DFT results

With PBE, we obtain for CuFeOSe in P3m1 (remark: not the ground state) a lattice constant a of 3.480 angstrom and a cell parameter along the c axis of 5.987 angstrom. With PBEsol, we obtain for rhombohedral NaAgClBr in R3m a lattice constant a of 4.058 angstrom, a cell parameter along the c axis of 19.11 angstrom, a crystallographic density Dx of 4.500 g/cm^3, a nearest-neighbor distance averaged over all atoms of 2.791 angstrom and a shortest nearest-neighbor distance of 2.783 angstrom. Calculations on iron at the manganese position in tetragonal CaMnSi in P4/nmm (Fe doping level: 25%) with PBE yield a lattice constant a of 3.916 angstrom, a cell parameter along the c axis of 7.694 angstrom, a ⟨d⟩ from the doped site to its 4 NNs of 2.370 angstrom and a relative change in volume per atom of -1.728 %. Calculations on alpha-PbO2-type GeO2 in Pbcn with PBE yield a lattice constant a of 4.369 angstrom, a b-axis lattice constant of 5.402 angstrom, a cell parameter along the c axis of 4.835 angstrom, a crystallographic density Dx of 6.090 g/cm^3, a nearest-neighbor distance averaged over all atoms of 1.896 angstrom and a shortest nearest-neighbor distance of 1.896 angstrom. As measured, GeO2 (phase not stated) has a density of 4.28 g/cm³. Calculations on As substituting for S (site 1 of 2) in ZrSnS2Se2 in P3m1 (25% As) with PBE+D3(BJ) yield a lattice constant a of 3.685 angstrom, a cell parameter along the c axis of 12.18 angstrom, a ⟨d⟩ from the doped site to its 3 NNs of 2.811 angstrom and a relative change in volume per atom of 0.915 %. With PBEsol, we obtain for rhombohedral TiHfCN in R3m a lattice constant a of 3.132 angstrom and a cell parameter along the c axis of 30.33 angstrom. Calculations on phosphorus at the oxygen position (next to 3 Mg and 1 Zn) in trigonal MgZnO2 in P3m1 (1 of 18 replaced) with PBE yield a lattice constant a of 3.335 angstrom, a cell parameter along the c axis of 5.307 angstrom, a ⟨d⟩ from the doped site to its 4 NNs of 2.365 angstrom and a relative change in volume per atom of 4.129 %. Calculations on silicon at the arsenic position (next to 1 Al and 3 In) in monoclinic In2GaAl2As5 in Cm (1 of 15 replaced) with PBE yield a lattice constant a of 7.217 angstrom, a b-axis lattice constant of 4.173 angstrom, a cell parameter along the c axis of 17.31 angstrom, a ⟨d⟩ from the doped site to its 4 NNs of 2.524 angstrom and a relative change in volume per atom of -0.251 %.